First-principles data

HSE06 hybrid DFT gives W₄Te₅S₃ (space group Cm, No. 8) (remark: doubtful: it includes the strain energy of another functional's geometry) a formation energy of -0.38 eV/atom.
PET-OMat-S (machine-learned potential) predicts that MgCuP (space group P4/nmm, No. 129) has a formation energy of -0.43 eV/atom.